Calculated properties

compound & symmetry & case & theory & remark & result \\
\hline
AsFe2O3ScSr & I4mm & - & r2SCANh & - & computed least direct gap 1.86 eV; density 5.22 g/cm³; energy above competing phases 128 meV/atom \\
FeNZr2 & P63/mmc & - & DFT (PBEsol) & - & density 7.33 g/cm³; energy above competing phases 298 meV/atom; states at Fermi level 0.43 per eV per atom \\
F4O3TaV & P3m1 & - & r2SCAN meta-GGA & - & formation energy -3.06 eV/atom \\
Li3In2Se4F & Cm & - & r2SCAN meta-GGA & - & formation energy -1.43 eV/atom \\
Be3N4W & I-42m & - & r2SCAN meta-GGA & - & magnetic moment 0.00 μB/atom \\
CoSeY2 (010) & Cmcm & - & r2SCAN meta-GGA & - & surface energy 0.48 J/m2 \\
CoNi2W & Pmmn & - & r2SCAN meta-GGA & - & density 12.90 g/cm³; energy above competing phases 39 meV/atom; cohesive energy 5.51 eV/atom; states at Fermi level 0.83 per eV per atom \\
IrMn2Pt & Cmmm & - & r2SCAN meta-GGA & - & mass that the first step takes up as F2 6.6 % \\
AuCuO4Se & Imma & - & r2SCAN+rVV10 & - & volume 12.1 Å³/atom \\
HgSSb2 (11-23) & R3m & - & r2SCAN+rVV10 & perhaps lowered by a distortion & surface energy 0.35 J/m2 \\
Ga2GeSb & I-42d & - & r2SCAN+rVV10 & - & volume 25.4 Å³/atom \\
Sc3VCr2CH & Fd-3m & double counting: fixed, bands: pbesol, kelvin: 600 & PBEsol+DMFT at 600 K with a fixed double counting & - & magnetic ions' share of the states at the poorer edge of the gap by DMFT, taken as 0 if there is no gap or a wide band sets it 0.00 % \\